DFT results

Calculations on the Ni_Mo defect in rhombohedral molybdenum diboride (1 in every 8 substituted) with TM (remark: doubtful: it includes the strain energy of another functional's geometry) yield a substitution energy of 2.28 eV.